Calculated properties

When the reaction SiF4* → SiF3* + F* on Si-terminated MnP-type RhSi(011) (axes b < a < c) precovered with 15.2 Si per nm² (1.58 nm² cell) is calculated with optB88-vdW//rev-vdW-DF2 (remark: the same calculation in rev-vdW-DF2 missed its lab check on clean surfaces' barriers), the activation energy from the adsorbed reactant is 0.87 eV, the E_a,rev (from separately adsorbed products) is 1.52 eV and the transition-state energy referenced to the vapour-phase reactant is 0.53 eV. When S on O's site in alpha-Al2O3 (R-3c) (charge +1, spin 1/2, about C2 symmetry, nucleus: Al with 5 O at 1.77 to 2.09 Å and 1 S at 2.28 Å, 2.28 Å from the atom with the most spin, mean of 2 alike) is calculated with PBEsol on HSE06 geometries (remark: this charge is never the stable one; the isotropic part lacks core polarization), the isotropic component of the aluminum-27 hyperfine interaction is 4.55 MHz and the axial part b of the aluminum-27 hyperfine interaction (A∥ = A_iso + 2b) is 2.53 MHz. When In on Ge's site next to interstitial F in diamond-cubic Ge (Fd-3m) (in its lowest form at each charge) is calculated with DD-r²SCAN (remark: the pair may not be bound), the (0/−2) level relative to the valence band maximum is 0.49 eV, the rate of change with pressure of E_T − E_V for the (0/-2) level is -20 meV/GPa and the pressure coefficient of the (0/-2) transition level relative to the conduction band, as depth below the CBM is 68 meV/GPa. When the reaction SiH(NMe2)3 → SiH(NMe2)2* + NMe2* (dissociative adsorption) on bare monoclinic ZrO2(-111) (1.33 nm² cell) is calculated with r²SCAN+rVV10 (remark: not checked against measurements), the binding energy of the reactant to the surface (negative if bound) is -1.81 eV, the energy change on forming the product from the separated reactants is -1.98 eV and the ΔE_r (separated reactants → product) at the best site found is -2.33 eV. We ran LAK on r²SCAN geometries on an H atom (neighbours Zn at 1.66 Å (which has 3 O), In at 1.88 Å (5 O); nearest O at 2.83 and 2.86 Å) at an O vacancy holding two H (charge 0; as two H on metals; the missing O was bonded to 1 In and 2 Zn; nearest metals Zn at 2.0 Å, In at 2.0 Å, Zn at 2.3 Å, In at 3.2 Å and Ga at 3.5 Å) in amorphous InGaZnO_x (In/Ga/Zn molar ratio 3/1/2) (remark: such values missed their lab check, which had only other elements; a learned potential made the glass) and found that its ²H C_Q is 0.063 MHz and its η_Q is 0.38. We ran DD-r²SCAN on a defect pair of a carbon-for-silicon substitution and a carbon-for-silicon substitution (CSi–CSi) in β-Si3N4 (P6_3/m, hexagonal) (M_tot = 1 μ_B at q = -1, M_tot = 0 μ_B at q = -2, metastable state at q = -1) (remark: one charge is never the lowest (negative U); such values missed their lab check) and found that its vertical PL energy, conduction band electron captured by the defect at q = -1 is 3.96 eV, its optical ionization energy (vertical) for electron detrapping from charge -2 is 5.80 eV, its E_em for hole capture at q = -2 (vertical, if radiative) is 1.15 eV and its vertical optical transition energy for hole ionization at q = -1 is 2.99 eV. We ran r²SCAN+rVV10 on a wurtzite ZnO(0001) capacitor with shorted WSi2(110) electrodes (thickness of 8 cation monolayers, tetragonal WSi2 clamped to the film in plane, abrupt single-domain approximation) (remark: the same calculation in HSE06 missed its lab check; the electrode is strained by up to 5.8%; carriers spilled into the film in r2SCAN+rVV10, so barriers and fields reflect a pinned band edge, not the interface) and found that its n-type Schottky barrier with polarisation pointing away from the interface is -0.86 eV, its n-type Schottky barrier with polarisation pointing towards the interface is 0.30 eV, its hole Schottky barrier height with polarization pointing away from the interface is 2.05 eV and its hole barrier height for polarization directed toward the interface is 0.88 eV. When gallium on a lattice site (GaC) in diamond (C) (charge 0, spin 1/2, about C3v symmetry, nucleus: C with 4 C at 1.52 to 1.55 Å, 5.29 Å from the atom with the most spin, mean of 3 alike) is calculated with r²SCAN on HSE06 geometries (remark: in a test radical the isotropic part was over 25% off the all-electron value), the A_iso(¹³C) is 3.11 MHz and the b(¹³C) (where A∥ = a + 2b) is 1.36 MHz. We ran PBEsol on HSE06 geometries on a strontium-for-gallium substitution (SrGa) in β-Ga2O3 (charge 0, spin 1/2, on the Ga site with 6 O at a mean 2.00 Å, about C1 symmetry, nucleus: O with 2 Ga at 1.90 to 2.09 Å and 1 Sr at 2.39 Å, with the most spin) (remark: a lower, rearranged state exists) and found that its ¹⁷O A_iso is -51.9 MHz, its axial component of the ¹⁷O hyperfine tensor, (A∥ − A_iso)/2 is -72.4 MHz, its C_Q(¹⁷O) is -6.41 MHz and its Voronoi spin population of the atom is 0.485 electrons. When one triplet O2 molecule in vitreous Y2Si2O7 (guest in the most stable position of one cell, its centre 2.42 Å from the nearest atom of the empty glass, nearest guest–host pair O–O at 2.53 Å) is calculated with r²SCAN+rVV10 (remark: not checked against measurements; a learned potential made the glass; the search can miss sites where the gas takes an electron or reacts), the solution energy (relative to the free gas, negative if bound) is 0.21 eV and the zero-point energy (ZPE) contribution to the energy of solution is 0.05 eV. We ran transition-state theory on RPBE with PBEsol's prefactor on a single Nb adatom on Rh(110) (remark: the same calculation in r2SCAN+rVV10 missed its lab check on barriers; the adatom is metastable, as it's lower once it enters or rearranges the surface) and found that its hop frequency per pathway in the second easiest direction at 25 °C is 3e-16 s⁻¹, its hop frequency per pathway in the second easiest direction at 100 °C is 1.1e-10 s⁻¹, its hop frequency per pathway in the second easiest direction at 250 °C is 0.00023 s⁻¹ and its hop frequency per pathway in the second easiest direction at 400 °C is 0.74 s⁻¹. We ran ωB97M-V/C-PCM//B3LYP-D4 on the scission by aqueous OH⁻ of the Ti–N bond in a TiF3-NH2 cluster modeling the oxidized surface of titanium nitride (3 more waters included explicitly, 1 mol dm⁻³ etchant, proceeds by hydrolysis) (remark: this method missed its lab check; includes the metal's uptake of water; the metal may hold too few waters) and found that its G(reactant complex) − G(separated reactants) at 25 °C is -162.4 kJ/mol, its Gibbs energy of the activated complex for titanium–nitrogen bond rupture minus that of the isolated reactants at 25 °C is -139.8 kJ/mol and its Gibbs free energy of the product complex relative to the separated reactants at 25 °C is -152.7 kJ/mol. When SiH2Cl2 adsorbed on Si(111), with one OH on each top Si atom (coverage 0.87 per nm², intact) is calculated with r²SCAN+rVV10 (remark: an idealized termination), the surface preparation energy (distortion to the adsorption geometry) is 0.23 eV, the E_def(adsorbate) is 0.12 eV, the interaction energy between the distorted adsorbate and distorted surface is -0.76 eV, the nonlocal dispersion contribution to the adsorption energy is -0.29 eV, the ΔZPVE upon adsorption is 0.04 eV and the harmonic wavenumber of the highest-frequency adsorbate mode is 2325 cm-1. When a defect pair of a lanthanum-for-hafnium substitution and the oxygen vacancy (LaHf–VO) in ferroelectric orthorhombic HfO2 (charge 0, spin 1/2, on the O site with 3 Hf at a mean 2.10 Å, about C1 symmetry, nucleus: O with 3 Hf at 2.03 to 2.24 Å, 4.01 Å from the atom with the most spin) is calculated with DD-PBE0 on HSE06 geometries (remark: the electron may be partly the host's own), the ¹⁷O A_iso is -7.40 MHz, the axial component of the ¹⁷O hyperfine tensor, (A∥ − A_iso)/2 is -1.96 MHz, the C_Q(¹⁷O) is 1.77 MHz and the Voronoi spin population of the atom is 0.035 electrons. We ran r²SCAN+rVV10 on a ferroelectric o-phase (Pca21) Hf0.5Zr0.5O2 (001) layer between two grounded Ti-terminated TiN (111) contacts (8 cation planes thick, ordered alloy, rock-salt TiN strained to fit the film, abrupt single-domain model, polarization counted from cubic fluorite, polarized from bottom to top, with one O vacancy between cation planes 5 and 6 from the bottom, on a site that is threefold in the bulk, one per 79 Å², neutral cell, planes counted from the interface that the polarization points away from) (remark: not checked against measurements; the film became distorted at an interface) and found that its band shift ΔE in cation layer 7 (defective minus pristine, Fermi levels aligned) is 0.01 eV and its band shift ΔE in cation layer 8 (defective minus pristine, Fermi levels aligned) is 0.00 eV. We ran r²SCAN on an extra Ta atom in FSG dielectric (SiOF) (7% F) (q = 0, average of the lowest-energy sites of the cells) (remark: this method missed its lab check; the glass is a bond-switching model) and found that its minimum interatomic distance to Ta is 1.87 Å. We ran LAK with a full core hole on r²SCAN geometries on an O atom (neighbours Ga at 1.88 Å (which has 4 O), Ga at 1.89 Å (4 O), Ga at 1.98 Å (4 O); 2.21 Å from the defect) at an O vacancy (charge +2; the missing O was bonded to 1 In and 2 Ga; nearest metals Ga at 2.1 Å, Ga at 2.4 Å, In at 2.5 Å, Ga at 3.6 Å and Ga at 3.6 Å) in amorphous In-Ga mixed oxide with a molar In-to-Ga ratio of 1:5 (remark: such values missed their lab check; a learned potential made the glass; includes a lasting rearrangement of the glass) and found that its E_onset(with defect) − E_onset(without defect) for the same atom's O K-edge absorption is 0.82 eV and its O K-edge XAS centroid shift vs. the same atom in the defect-free structure is -0.14 eV. When a Cl atom (bonded to Ta of the surface) of reacted InCl3 (split into Cl2In (on Ta) and Cl (on Ta)) on bare cubic TaN(100), distorted (coverage 0.65 per nm²) is calculated with r²SCAN+rVV10 (remark: the thin slab distorts; the surface is metastable, as it has a lower form; other products may be lower), the adsorbate–surface Cl–Ta bond length is 2.39 Å and the height relative to the topmost heavy atom of the surface before adsorption is 1.9 Å. We ran RPBE//rev-vdW-DF2 on SiH2Br2(ads) → SiHBr2(ads) + H(ads) on clean Si-terminated ZrSi2(021), axes c < a < b and found that its transition-state energy referenced to the vapour-phase reactant is 0.45 eV. When polar orthorhombic (Pca21) HfO2 with Gd on 12.5% of the cation sites and F on 6.25% of the anion sites (stress-free, one quasi-random Hf28Gd4O60F4 cell, lowest unconstrained path found for polarization reversal in 32 formula units) is calculated with HSE06 on r²SCAN+rVV10 geometries (remark: not checked against measurements), the barrier height for polarization switching is 67.5 meV per formula unit. We ran LAK on r²SCAN geometries on an O atom (bonded to 1 In and 3 Zn; 3.48 Å from the defect) at an O vacancy holding one H (charge +1; as H on metal; the missing O was bonded to 1 In and 3 Zn; nearest metals In at 1.8 Å, Zn at 2.1 Å, Zn at 2.2 Å, Zn at 2.2 Å and In at 3.3 Å) in amorphous In-Zn mixed oxide with a molar In-to-Zn ratio of 1:3 (remark: such values missed their lab check; a learned potential made the glass) and found that its NQCC C_Q for ¹⁷O is -2.24 MHz. When a Ga atom (bonded to 4 O; 3.57 Å from the defect) at an O vacancy holding two H (charge +2; as one H on metal and a hydroxyl; the missing O was bonded to 2 Ga and 2 Zn; nearest metals Ga at 1.7 Å, Ga at 2.3 Å, Zn at 2.4 Å, Zn at 2.5 Å and Ga at 3.5 Å) in amorphous Ga-Zn mixed oxide with a molar Ga-to-Zn ratio of 2:1 is calculated with LAK on r²SCAN geometries (remark: such values missed their lab check; a learned potential made the glass), the ⁷¹Ga QCC (C_Q) is -19.5 MHz. We ran LAK on r²SCAN geometries on an In atom (bonded to 6 O; 3.79 Å from the defect) at an O vacancy holding one H (charge -1; as H on metal; the missing O was bonded to 1 In, 1 Ga and 1 Zn; nearest metals Zn at 1.7 Å, Ga at 1.7 Å, In at 2.3 Å, In at 2.8 Å and Zn at 3.2 Å) in amorphous In-Ga-Zn oxide (In:Ga:Zn = 2:1:3) (remark: such values missed their lab check, which had only other elements; a learned potential made the glass; it may ionize in a larger cell; metals trap two of the electrons, and in HSE06 such forms are almost never as stable as charge +1; the sign means little, as η is near 1) and found that its ¹¹⁵In quadrupolar coupling constant C_Q is 212 MHz. When the Mo adatom on Mo/Si-terminated C11b MoSi2(110) (ideal cut) is calculated with r²SCAN (remark: this method missed its lab check on pure metals' adatoms; its lowest form is Mo on Si's site plus Si adatom; uses lower magnetic states in which it wasn't relaxed; this ideal face wouldn't be stable in equilibrium), the diffusion barrier E_m along [-110] is 1.87 eV, the migration energy barrier E_m along [-110] with respect to the path's lowest metastable configuration is 0.29 eV, the energy barrier to migration at right angles to [-110] is 1.74 eV and the ΔE_mig (⊥ [-110], relative to lowest metastable state on path) is 0.16 eV.